Computed values

A neutral tellurium vacancy (V_Te) (site 1 of 6) in WMo3S2Te6 [Pm] (24-atom simulation cell) was studied in r²SCAN+D3(BJ), where its average outward displacement of the defect's nearest neighbors equals -0.036 Å and its displacement d_max of the most displaced host atom equals 0.281 Å.
Within r2SCAN meta-GGA, neutral antisite manganese on the scandium sublattice (Mn_Sc) in ScMnPt2 [P4/mmm] (32-atom simulation cell) is found to have an average outward displacement of the defect's nearest neighbors of -0.021 Å and a displacement d_max of the most displaced host atom of 0.037 Å.
Within HSE06 hybrid DFT, a neutral tellurium vacancy (V_Te) (site 2 of 2) in Mg2Cd2SeTe3 [Pmm2] (32-atom simulation cell) is found to have an average outward displacement of the defect's nearest neighbors of -0.179 Å and a displacement d_max of the most displaced host atom of 0.853 Å.
A neutral iodine vacancy (V_I) (site 3 of 3) in BaPb2I6 [R-3m] (36-atom simulation cell) was studied in rVV10, where its average outward displacement of the defect's nearest neighbors equals -0.121 Å and its displacement d_max of the most displaced host atom equals 1.066 Å.
Within r2SCAN meta-GGA, a neutral tungsten vacancy (V_W) (next to 4 Ta and 4 W) in TaW2Mo [Pmmm] (32-atom simulation cell) is found to have an average outward displacement of the defect's nearest neighbors of -0.048 Å and a displacement d_max of the most displaced host atom of 0.071 Å.
Within r2SCAN meta-GGA, a neutral lanthanum vacancy (V_La) (site 2 of 2) in La3Y12Sc [P4/mmm] (32-atom simulation cell) is found to have an average outward displacement of the defect's nearest neighbors of 0.000 Å and a displacement d_max of the most displaced host atom of 0.085 Å.
Within r2SCAN meta-GGA, a neutral tin vacancy (V_Sn) (site 2 of 3) in Sn3Ge7Si2 [Cm] (36-atom simulation cell) is found to have an average outward displacement of the defect's nearest neighbors of -0.350 Å and a displacement d_max of the most displaced host atom of 0.514 Å.
A neutral selenium vacancy (V_Se) (site 4 of 5) in Sn4PtSe10 [P-3m1] (45-atom simulation cell) was studied in r²SCAN+rVV10, where its average outward displacement of the defect's nearest neighbors equals 0.005 Å and its displacement d_max of the most displaced host atom equals 0.135 Å.
Within r2SCAN meta-GGA, a neutral Ga vacancy (site 2 of 3) in MgLa2Au3Ga4 [P-4m2] (30-atom cell) is found to have an average outward displacement of the defect's nearest neighbors of -0.056 Å and a displacement d_max of the most displaced host atom of 0.120 Å.
A neutral strontium vacancy (V_Sr) (3-fold site) in Sr8PtBi5 [I-4] (28-atom simulation cell) was studied in r2SCAN meta-GGA, where its average outward displacement of the defect's nearest neighbors equals -0.640 Å and its displacement d_max of the most displaced host atom equals 2.018 Å.
A neutral selenium vacancy (V_Se) in ordered CdSe0.25Te0.75 [P-4m2] (32-atom simulation cell) was studied in DFT (PBEsol), where its average outward displacement of the defect's nearest neighbors equals 0.004 Å and its displacement d_max of the most displaced host atom equals 0.787 Å.
A neutral tellurium vacancy (V_Te) (next to 4 Cd) in Cd2Hg3Se2Te3 [Cm] (30-atom simulation cell) was studied in r2SCAN meta-GGA, where its average outward displacement of the defect's nearest neighbors equals -0.189 Å and its displacement d_max of the most displaced host atom equals 0.867 Å.
Within r2SCAN meta-GGA, a neutral calcium vacancy (V_Ca) (site 1 of 2) in Ca8As5Se [I-4] (28-atom simulation cell) is found to have an average outward displacement of the defect's nearest neighbors of -0.014 Å and a displacement d_max of the most displaced host atom of 1.252 Å.
A neutral silicon vacancy (V_Si) in ZrTi2SiO8 [Cmmm] (48-atom simulation cell) was studied in r2SCAN meta-GGA, where its average outward displacement of the defect's nearest neighbors equals 0.214 Å and its displacement d_max of the most displaced host atom equals 0.223 Å.
A neutral Ba vacancy (site 2 of 2) in Ba2In2O5 [C2/c] (36-atom cell) was studied in r2SCAN meta-GGA, where its average outward displacement of the defect's nearest neighbors equals 0.091 Å and its displacement d_max of the most displaced host atom equals 0.283 Å.
A neutral Ag vacancy in Ag3Te [Pm-3m] (32-atom cell) was studied in r2SCAN meta-GGA, where its average outward displacement of the defect's nearest neighbors equals 0.014 Å and its displacement d_max of the most displaced host atom equals 0.129 Å.
A neutral lanthanum vacancy (V_La) (next to 10 La, 3 Sb and 2 Sn) in La10Sn3Sb3 [P-62m] (32-atom simulation cell) was studied in r2SCAN meta-GGA, where its average outward displacement of the defect's nearest neighbors equals -0.009 Å and its displacement d_max of the most displaced host atom equals 0.223 Å.
Within r2SCAN meta-GGA, a neutral oxygen vacancy (V_O) (site 2 of 3) in double perovskite Sc2MnNiO6 (40-atom simulation cell) (remark: not the ground state) is found to have an average outward displacement of the defect's nearest neighbors of -0.001 Å and a displacement d_max of the most displaced host atom of 0.178 Å.
A neutral germanium vacancy (V_Ge) (site 2 of 2) in dimagnesium germanide (Mg2Ge) [P31m] (27-atom simulation cell) was studied in r2SCAN meta-GGA, where its average outward displacement of the defect's nearest neighbors equals 0.043 Å and its displacement d_max of the most displaced host atom equals 0.364 Å.
Within r2SCAN meta-GGA, a neutral Sc vacancy in YScAsSe [R3m] (28-atom cell) is found to have an average outward displacement of the defect's nearest neighbors of 0.054 Å and a displacement d_max of the most displaced host atom of 0.134 Å.
Neutral antisite sulfur on the selenium sublattice (S_Se) in Y2SSe2 [Immm] (35-atom simulation cell) was studied in r2SCAN meta-GGA, where its average outward displacement of the defect's nearest neighbors equals -0.050 Å and its displacement d_max of the most displaced host atom equals 0.089 Å.
A neutral Se vacancy in Mg2SeTe [R3m] (52-atom cell) was studied in HSE06 hybrid DFT, where its average outward displacement of the defect's nearest neighbors equals -0.182 Å and its displacement d_max of the most displaced host atom equals 0.505 Å.
Neutral antisite germanium on the tin sublattice (Ge_Sn) in SnGe6 [P-1] (28-atom simulation cell) was studied in DFT (PBEsol), where its average outward displacement of the defect's nearest neighbors equals -0.130 Å and its displacement d_max of the most displaced host atom equals 0.139 Å.
Within r2SCAN meta-GGA, a neutral silver vacancy (V_Ag) in Zr2AgIn [I4/mmm] (32-atom simulation cell) is found to have an average outward displacement of the defect's nearest neighbors of -0.012 Å and a displacement d_max of the most displaced host atom of 0.047 Å.
Within r2SCAN meta-GGA, a neutral Cu vacancy in Ba2ThCu2Se5 [C2/m] (30-atom cell) is found to have an average outward displacement of the defect's nearest neighbors of 0.072 Å and a displacement d_max of the most displaced host atom of 0.135 Å.
Neutral antisite palladium on the calcium sublattice (Pd_Ca) in CaYRhPd [F-43m] (32-atom simulation cell) was studied in r2SCAN meta-GGA, where its average outward displacement of the defect's nearest neighbors equals -0.047 Å and its displacement d_max of the most displaced host atom equals 0.139 Å.
A neutral indium vacancy (V_In) (site 2 of 2) in In2Ga5PAs6 [R3m] (42-atom simulation cell) was studied in r2SCAN meta-GGA, where its average outward displacement of the defect's nearest neighbors equals -0.383 Å and its displacement d_max of the most displaced host atom equals 0.482 Å.
Neutral antisite antimony on the bismuth sublattice (Sb_Bi) in Na2BiSbTe4 [P2/m] (32-atom simulation cell) was studied in r2SCAN meta-GGA, where its average outward displacement of the defect's nearest neighbors equals -0.052 Å and its displacement d_max of the most displaced host atom equals 0.053 Å.
Within r2SCAN meta-GGA, a neutral sulfur vacancy (V_S) in BeZn3S4 [P-43m] (32-atom simulation cell) is found to have an average outward displacement of the defect's nearest neighbors of -0.219 Å and a displacement d_max of the most displaced host atom of 0.510 Å.
Within r2SCAN meta-GGA, a neutral Hf-on-Ir antisite (11-fold site) in HfIr6Si4 [P-6m2] (33-atom cell) is found to have an average outward displacement of the defect's nearest neighbors of 0.045 Å and a displacement d_max of the most displaced host atom of 0.201 Å.
Within r2SCAN meta-GGA, a neutral germanium vacancy (V_Ge) in SrCu3Ge2 [P6_3/mmc] (36-atom simulation cell) is found to have an average outward displacement of the defect's nearest neighbors of -0.094 Å and a displacement d_max of the most displaced host atom of 0.734 Å.
A neutral platinum vacancy (V_Pt) (site 2 of 4) in ordered PtGe0.5Si0.5 [Pmc2_1] (32-atom simulation cell) was studied in r2SCAN meta-GGA, where its average outward displacement of the defect's nearest neighbors equals -0.109 Å and its displacement d_max of the most displaced host atom equals 0.210 Å.